According to PBE, a substitutional copper impurity at the nickel site (Cu_Ni) (8-fold site) in IrCo2Ni3Al6 (Fmmm, No. 69) (1 in every 6 substituted) has a density of states within about 0.4 eV of the Fermi level of 0.505 states/eV per atom and a spin polarisation near the Fermi level of -7.55 %.
According to r2SCAN+D3(BJ), SrAg4Sb2 (R-3m, No. 166) has a density of states within about 0.4 eV of the Fermi level of 0.134 states/eV per atom.
At the PBE level, Ba2ZrMnO6 (P4/mmm) (remark: not the ground state) shows a density of states within about 0.4 eV of the Fermi level of 0.111 states/eV per atom, a spin polarisation near the Fermi level of 78.71 %, a highest zone-centre vibration of the computed cell of 699.1 cm⁻¹ and a largest spin moment on one atom of 2.465 μB.
According to PBEsol, a substitutional antimony impurity at the phosphorus site (Sb_P) (site 2 of 2) in Ti2P (P31m, No. 157) (1 in every 9 substituted) (remark: doubtful: the average over energy may be far from the value at the Fermi level itself, and can even change the other way) has a density of states within about 0.4 eV of the Fermi level of 0.763 states/eV per atom.
According to PBE, Ge3Si2C (P3m1) has a density of states within about 0.4 eV of the Fermi level of 0.104 states/eV per atom.
According to LDA, a neutral Te vacancy in Ti5Te4 (I4/m) (27-atom cell) has a density of states within about 0.4 eV of the Fermi level of 0.986 states/eV per atom.
At the r2SCAN level, a substitutional arsenic impurity at the carbon site (As_C) in Si7C (P-43m, No. 215) (1 in every 4 substituted) (remark: doubtful) shows a density of states within about 0.4 eV of the Fermi level of 0.106 states/eV per atom.
According to optB86b-vdW, S substituting for C (next to 6 Zr) in Zr3NbC4 (R-3m) (1 in 16) has a density of states within about 0.4 eV of the Fermi level of 0.249 states/eV per atom.
According to PBEsol, a substitutional antimony impurity at the tellurium site (Sb_Te) in CoNiTe2 (P-3m1, No. 164) (8.33% Sb doping) has a density of states within about 0.4 eV of the Fermi level of 0.804 states/eV per atom.
At the PW91 level, a substitutional scandium impurity at the yttrium site (Sc_Y) (18-fold site) in YNi4B (P6/mmm, No. 191) (25% Sc doping) shows a density of states within about 0.4 eV of the Fermi level of 0.545 states/eV per atom.
According to r2SCAN, ZnAl3C3 (R3m, No. 160) (remark: doubtful) has a density of states within about 0.4 eV of the Fermi level of 0.383 states/eV per atom.
According to vdW-DF-cx, neutral interstitial hydrogen (H_i) in WCu (P4/mmm, No. 123) (cell size N_atoms = 32) has a density of states within about 0.4 eV of the Fermi level of 0.652 states/eV per atom.